Calculated properties

At the TASK level, a neutral Sc vacancy in Sc₂Ga₂GeO₈ [C2/m, #12] (26-atom cell) shows a net spin moment of the cell of 3 μB and a largest spin moment on one atom of 0.778 μB.